B2NP (space group P-4m2)
functional: r2SCAN+D4
V/N: 8.6 A^3/atom

CsKCaBrI3 (space group Imm2)
functional: DFT-PBEsol
V/N: 44.3 A^3/atom